DFT results

Crystal, System, Method, Remark, NQCC C_Q for ¹⁷O [MHz], Asymmetry parameter of the nuclear quadrupole interaction
amorphous InGaZnO4 of low density (4.75 g/cm³), "O atom (bonded to 2 In and 1 Ga at 1.84 to 2.14 Å), defect-free, quenched sample 7", DFT-r2SCAN, such values missed their lab check; a learned potential made the glass, 4.90, 0.15